According to r²SCAN+rVV10, the etch step (*O)3Si(OH) + H2O(g) → (*O)2Si(OH)2 + *OH (H2O breaking the Si-O back bond, with a neighbouring group of the surface as the proton's relay) on α-cristobalite SiO2(101) with 4.9 NH2 per 100 Å² (in-plane cell area of 1.63 nm²) (remark: the surface is metastable, as it has a lower form) has an E_HOMO − E_vac of the slab before reaction of -6.13 eV, an energy of the lowest unoccupied state of the initial slab, referenced to vacuum of -0.62 eV and a μ_⊥(products adsorbed) − μ_⊥(initial surface) per cell, positive toward the vacuum of -0.01 e Å.

At the r²SCAN+rVV10 level, the etch step (*Ge)(*Si)(*SiH)GeH + H(g) → (*Si)(*SiH)GeH2 + *Ge• (H• breaking the Ge-Ge back bond) on Si0.5Ge0.5(100)-2×1 with one H saturating the dangling bond of each dimer atom (at a site with one Ge that starts bonded to H at 1.54, Si at 2.40, Si at 2.46 and Ge at 2.44 Å, whose 2.44 Å bond breaks, 1.22 nm² cell) (remark: its k-points omit Γ, so the gap may be too wide; one random arrangement of the alloy) shows an E_HOMO − E_vac of the slab before reaction of -5.06 eV and an energy of the lowest unoccupied state of the initial slab, referenced to vacuum of -3.38 eV.

According to r²SCAN+rVV10, the reaction N-GaMe2* + NH3 + NH3 → N-GaMe(NH2)* + CH4 + NH3 (co-reactant's ligand exchange; following N-H* + GaMe3 → N-GaMe2* + CH4; the grafted Ga is bonded to one N and one NH2 of the surface) on (0001)-oriented beta-Si3N4 with surface concentrations of 6.0 NH2/nm2 and 6.0 NH/nm2 (simulation cell of area 1.50 nm²) has an E_HOMO − E_vac of the slab before the reaction step of -4.62 eV, an E_LUMO of the slab vs. vacuum (before the step) of -0.79 eV and a change in outward dipole moment per cell from the initial surface to the transition state of 0.50 e Å.

According to r²SCAN+rVV10, the etch step (*Ge)(*GeH)2Ge• + SF4(g) → (*Ge)(*GeH)2GeF + SF3(g) (the dangling bond taking F from SF4) on Ge(110), with one H on each top Ge atom (1.36 nm² cell) (remark: its k-points omit Γ, so the gap may be too wide) has an E_HOMO − E_vac of the slab before reaction of -4.88 eV and an energy of the lowest unoccupied state of the initial slab, referenced to vacuum of -4.07 eV.

At the r²SCAN+rVV10 level, the reaction O-H* + Sn(iPr)(NMe2)3 → O-Sn(iPr)(NMe2)2* + HNMe2 (first ligand exchange) on hydroxylated α-Al2O3(0001) surface bearing 15.3 bridging OH per nm² (simulation cell of area 1.37 nm²) shows an E_HOMO − E_vac of the slab before the reaction step of -5.57 eV, an E_LUMO of the slab vs. vacuum (before the step) of -0.60 eV, a top of the slab's occupied states referenced to vacuum after the step once any gaseous product has left of -4.93 eV and a vacuum-aligned lowest empty level of the slab after reaction and purge of any gaseous product of -0.79 eV.

According to r²SCAN+rVV10, the etch step *ZnF + HF(g) → *ZnF-F + H (on 1 O), where F is shared with Zn and Zn (HF splitting its H-F bond) on wurtzite-phase ZnO(10-10) after fluorination, at 11.9 F per nm² (initial-state d(Zn–O) = 1.88, 1.93, 1.99 Å, d(Zn–F) = 2.05 Å, 1.34 nm² surface cell) (remark: the surface is metastable, as it has a lower form) has an E_HOMO − E_vac of the slab before reaction of -7.96 eV, an energy of the lowest unoccupied state of the initial slab, referenced to vacuum of -6.21 eV and a μ_⊥(products adsorbed) − μ_⊥(initial surface) per cell, positive toward the vacuum of 0.31 e Å.

According to r²SCAN+rVV10, the etch step (*Si)SiF3 + Cl2(g) → *SiCl + SiClF3(g) (Cl2 breaking the last Si-Si back bond; once the site has reacted with 2 F2) on Si(111), with one F on each top Si atom (1.15 nm² cell) (remark: an adsorbed atom starts beneath the surface; its k-points omit Γ, so the gap may be too wide) has an E_HOMO − E_vac of the slab before reaction of -7.05 eV and an energy of the lowest unoccupied state of the initial slab, referenced to vacuum of -5.55 eV.

At the r²SCAN+rVV10 level, a neutral Ga atom on Si's site in H-covered Si(110) (1.25 nm² cell) (remark: its k-points omit Γ, so the gap may be too wide) shows a highest occupied level of the slab (with Ga in the top atomic layer, without that site's H, relative to vacuum) of -4.97 eV and a lowest unoccupied level of the slab (with Ga in the top atomic layer, without that site's H, relative to vacuum) of -3.52 eV.

According to r²SCAN+rVV10, the reaction GaCl3(g) → GaCl2* + Cl* (dissociative adsorption; GaCl2 goes to the Al atom and Cl to the N atom) at two bonded surface atoms (bare Al and bare N) on clean AlN(11-20) (1.07 nm² cell) (remark: its k-points omit Γ, so the gap may be too wide) has an E_HOMO − E_vac of the slab before the reaction step of -6.07 eV and an E_LUMO of the slab vs. vacuum (before the step) of -2.03 eV.